First-principles data

Within BEEF-vdW, V3IrN (Pm-3m) is found to have a softest optical mode frequency at q = 0 (negative if unstable) of 129.5 cm⁻¹.

C$_{12}$H$_{14}$N$_4$O$_6$Zn (P-1, #2) (P = 0.5 GPa) was studied in PET-OMAD-S+D3(BJ) (machine-learned potential), where its softest optical mode frequency at q = 0 (negative if unstable) equals 38.63 cm⁻¹.

Ru9Rh (P-6m2) was studied in SevenNet-0 (machine-learned potential), where its softest optical mode frequency at q = 0 (negative if unstable) equals 24.66 cm⁻¹.

Within DFT-r2SCAN, La4Pb3 (R-3) (remark: doubtful) is found to have a softest optical mode frequency at q = 0 (negative if unstable) of -31.24 cm⁻¹.